Cs2MgF4 (space group I4/mmm, No. 139)
functional: r2SCAN
net magnetization: 0.00 μ_B/atom

CeHf2N4 (space group Pnma, No. 62)
functional: r²SCAN+rVV10
net magnetization: 0.00 μ_B/atom

Na3AlP2 (space group Ibam, No. 72)
functional: HSE06
net magnetization: 0.00 μ_B/atom

Li2FeI4 (space group Pnma)
functional: r2SCAN
net magnetization: 0.00 μ_B/atom

YMg3V4O12 (space group P1, No. 1)
functional: r2SCAN
net magnetization: 0.15 μ_B/atom

Ce3Co2Si4 (space group C2/m)
functional: r2SCAN
net magnetization: 0.05 μ_B/atom

3R-TaSe2 (space group R3m, No. 160)
functional: r²SCAN+rVV10
net magnetization: 0.00 μ_B/atom

BaMg3GeN4 (space group P-1, No. 2)
functional: HSE06
net magnetization: 0.00 μ_B/atom

Rh16TaW7O48 (space group Fmmm, No. 69)
functional: r2SCAN
net magnetization: 0.00 μ_B/atom

KZr5Te10 (space group P-1, No. 2)
functional: r²SCAN+rVV10
net magnetization: 0.00 μ_B/atom

Ca3H5Cl (space group Cmcm, No. 63)
functional: r2SCAN
net magnetization: 0.00 μ_B/atom

Nb5AlC2 (space group Immm)
functional: r2SCAN
net magnetization: 0.00 μ_B/atom

Ga4NbO8 (space group C2/m, No. 12)
functional: r2SCAN
net magnetization: 0.00 μ_B/atom

Ba2AuZn3 (space group Fmmm, No. 69)
functional: r2SCAN
net magnetization: 0.00 μ_B/atom

Y2SiTe (space group R-3m, No. 166)
functional: r²SCAN+rVV10
net magnetization: 0.00 μ_B/atom

TaNbW2B4 (space group Pmm2, No. 25)
functional: r2SCAN
net magnetization: 0.00 μ_B/atom